Calculated properties

Within r2SCAN, ZnPt₁₂Co₃ (P4/mmm, #123) is found to have a mean Bader basin volume V_Bader of Co of 9.7 Å3, a mean Bader basin volume V_Bader of Pt of 16.2 Å3 and a mean Bader basin volume V_Bader of Zn of 9.7 Å3. RbH₂SBr (Pmma, #51) was studied in r2SCAN+rVV10, where its mean Bader basin volume V_Bader of Rb equals 29.1 Å3, its mean Bader basin volume V_Bader of H equals 6.4 Å3, its mean Bader basin volume V_Bader of S equals 33.8 Å3 and its mean Bader basin volume V_Bader of Br equals 43.4 Å3.